{"formula": "Al6As5Sb", "sg": "P-4m2", "xc": "GGA-PBEsol", "remark": "doubtful", "mean electronic dielectric constant ε∞": 10.02, "orientation-averaged phonon thermal conductivity at room temperature [W/mK]": 33.96, "lattice thermal conductivity perpendicular to the c axis at room temperature [W/mK]": 39.24, "phonon thermal conductivity along the c-axis at room temperature [W/mK]": 23.41, "direction-averaged lattice contribution to the thermal conductivity at room temperature with every element isotopically pure [W/mK]": 34.18, "long-wavelength refractive index n∞ averaged over polarisation directions": 3.166}
{"formula": "ordered Mg0.125Cd0.25Zn0.625Se", "sg": "P3m1", "xc": "GGA-PBEsol", "remark": "doubtful", "mean electronic dielectric constant ε∞": 7.079, "orientation-averaged phonon thermal conductivity at room temperature [W/mK]": 5.104, "lattice thermal conductivity perpendicular to the c axis at room temperature [W/mK]": 5.848, "phonon thermal conductivity along the c-axis at room temperature [W/mK]": 3.615, "direction-averaged lattice contribution to the thermal conductivity at room temperature with every element isotopically pure [W/mK]": 5.277, "long-wavelength refractive index n∞ averaged over polarisation directions": 2.661}
{"formula": "AsP3", "sg": "R3", "xc": "r²SCAN", "mean electronic dielectric constant ε∞": 14.13, "long-wavelength refractive index n∞ averaged over polarisation directions": 3.759}
{"formula": "Sc2CuAgSn2S6", "sg": "Cm", "case": "+2% uniaxial deformation along [100], cell otherwise fixed", "xc": "GGA-PBEsol", "remark": "doubtful", "mean electronic dielectric constant ε∞": 11.91, "long-wavelength refractive index n∞ averaged over polarisation directions": 3.451}
{"formula": "MgSc2SnO6", "sg": "R3", "xc": "r2SCAN+D3(BJ)-ATM", "mean electronic dielectric constant ε∞": 3.987, "long-wavelength refractive index n∞ averaged over polarisation directions": 1.997, "birefringence (ne − no)": -0.054}
{"formula": "SrV2PdS8", "sg": "P-3", "xc": "r²SCAN", "remark": "doubtful", "mean electronic dielectric constant ε∞": 13.79, "long-wavelength refractive index n∞ averaged over polarisation directions": 3.713}
{"formula": "In2AlP2As", "sg": "Cm", "xc": "GGA-PBEsol", "remark": "doubtful", "mean electronic dielectric constant ε∞": 10.88, "orientation-averaged phonon thermal conductivity at room temperature [W/mK]": 18.72, "direction-averaged lattice contribution to the thermal conductivity at room temperature with every element isotopically pure [W/mK]": 18.75, "long-wavelength refractive index n∞ averaged over polarisation directions": 3.299}
{"formula": "K2BaW2O8", "sg": "R-3m", "xc": "GGA-PBEsol", "mean electronic dielectric constant ε∞": 3.034, "long-wavelength refractive index n∞ averaged over polarisation directions": 1.742, "birefringence (ne − no)": -0.048}
{"formula": "InGaAlN3", "sg": "P3m1", "xc": "GGA-PBEsol", "remark": "doubtful", "mean electronic dielectric constant ε∞": 6.432, "orientation-averaged phonon thermal conductivity at room temperature [W/mK]": 75.60, "lattice thermal conductivity perpendicular to the c axis at room temperature [W/mK]": 89.28, "phonon thermal conductivity along the c-axis at room temperature [W/mK]": 48.24, "direction-averaged lattice contribution to the thermal conductivity at room temperature with every element isotopically pure [W/mK]": 79.75, "long-wavelength refractive index n∞ averaged over polarisation directions": 2.536}
{"formula": "AcCuOTe", "sg": "P4/nmm", "case": "-1% biaxial strain in the (001) plane", "xc": "GGA-PBEsol", "remark": "doubtful", "mean electronic dielectric constant ε∞": 8.661, "long-wavelength refractive index n∞ averaged over polarisation directions": 2.943}
{"formula": "RbK2ScCl6", "sg": "R-3", "xc": "GGA-PBEsol", "mean electronic dielectric constant ε∞": 2.606, "long-wavelength refractive index n∞ averaged over polarisation directions": 1.614, "birefringence (ne − no)": 0.022}
{"formula": "sodium hafnate", "sg": "C2/c", "xc": "AM05+U", "mean electronic dielectric constant ε∞": 2.937, "long-wavelength refractive index n∞ averaged over polarisation directions": 1.714}
{"formula": "InGaS2Te", "sg": "Cc", "xc": "r²SCAN", "mean electronic dielectric constant ε∞": 6.160, "long-wavelength refractive index n∞ averaged over polarisation directions": 2.482}
{"formula": "RbCu3OSe", "sg": "P3m1", "xc": "GGA-PBEsol", "remark": "doubtful", "mean electronic dielectric constant ε∞": 5.621, "long-wavelength refractive index n∞ averaged over polarisation directions": 2.371}
{"formula": "tricesium hexafluoroscandate", "sg": "I4/m", "xc": "EV93", "mean electronic dielectric constant ε∞": 2.245, "long-wavelength refractive index n∞ averaged over polarisation directions": 1.498, "birefringence (ne − no)": 0.012}
{"formula": "ordered FrRb0.5K1.5H3", "sg": "Cm", "xc": "GGA-PBEsol", "mean electronic dielectric constant ε∞": 3.258, "long-wavelength refractive index n∞ averaged over polarisation directions": 1.805}
{"formula": "zinc carbodiimide", "sg": "C2/m", "xc": "r²SCAN", "mean electronic dielectric constant ε∞": 4.488, "long-wavelength refractive index n∞ averaged over polarisation directions": 2.119}
{"formula": "BaZrAsPO8", "sg": "Cm", "xc": "EV93", "mean electronic dielectric constant ε∞": 3.071, "long-wavelength refractive index n∞ averaged over polarisation directions": 1.752}
{"formula": "SnHfSi2O7", "sg": "C2", "xc": "r2SCAN+D3(BJ)-ATM", "mean electronic dielectric constant ε∞": 3.830, "long-wavelength refractive index n∞ averaged over polarisation directions": 1.957}
{"formula": "Sc2InGa3N6", "sg": "Pm", "xc": "GGA-PBEsol", "remark": "doubtful", "mean electronic dielectric constant ε∞": 9.765, "long-wavelength refractive index n∞ averaged over polarisation directions": 3.125}
{"formula": "Cs2CaClI3", "sg": "Immm", "xc": "r²SCAN", "mean electronic dielectric constant ε∞": 2.881, "long-wavelength refractive index n∞ averaged over polarisation directions": 1.697}
{"formula": "BaSiP2O8", "sg": "C2/m", "case": "uniaxial [010] strain of -2%", "xc": "AK13", "mean electronic dielectric constant ε∞": 2.603, "long-wavelength refractive index n∞ averaged over polarisation directions": 1.613}
{"formula": "Mg2In2O5", "sg": "R3m", "xc": "r2SCAN+D3(BJ)", "mean electronic dielectric constant ε∞": 3.661, "long-wavelength refractive index n∞ averaged over polarisation directions": 1.913, "birefringence (ne − no)": -0.060}
{"formula": "Li2RbPS4", "sg": "I-42m", "xc": "BLYP", "mean electronic dielectric constant ε∞": 3.915, "long-wavelength refractive index n∞ averaged over polarisation directions": 1.979, "birefringence (ne − no)": 0.012}
{"formula": "Cs2LaBiS4", "sg": "P2/m", "xc": "r2SCAN+D4", "mean electronic dielectric constant ε∞": 5.516, "long-wavelength refractive index n∞ averaged over polarisation directions": 2.349}
{"formula": "BeCu2Br4", "sg": "I-42m", "xc": "PBEsol+D3(BJ)", "mean electronic dielectric constant ε∞": 4.415, "long-wavelength refractive index n∞ averaged over polarisation directions": 2.101, "birefringence (ne − no)": -0.016}
{"formula": "Cs2SnCl2I2", "sg": "I4/mmm", "xc": "GGA-PBEsol", "remark": "doubtful", "mean electronic dielectric constant ε∞": 4.870, "long-wavelength refractive index n∞ averaged over polarisation directions": 2.207}
{"formula": "lanthanum lutetium oxide", "sg": "P-6m2", "xc": "LDA", "mean electronic dielectric constant ε∞": 3.746, "long-wavelength refractive index n∞ averaged over polarisation directions": 1.935, "birefringence (ne − no)": 0.281}
{"formula": "ordered Ga0.5Al0.5BAs2", "sg": "Cm", "xc": "GGA-PBEsol", "remark": "doubtful", "mean electronic dielectric constant ε∞": 11.99, "long-wavelength refractive index n∞ averaged over polarisation directions": 3.463}
{"formula": "RbGaBr2Cl", "sg": "P-1", "xc": "r²SCAN", "mean electronic dielectric constant ε∞": 2.761, "long-wavelength refractive index n∞ averaged over polarisation directions": 1.661}
{"formula": "Mg4Cd2Te5Se", "sg": "P1", "xc": "r²SCAN", "mean electronic dielectric constant ε∞": 5.536, "long-wavelength refractive index n∞ averaged over polarisation directions": 2.353}
{"formula": "Sr4TiSnO8", "sg": "C2/m", "xc": "SG4", "mean electronic dielectric constant ε∞": 4.392, "long-wavelength refractive index n∞ averaged over polarisation directions": 2.096}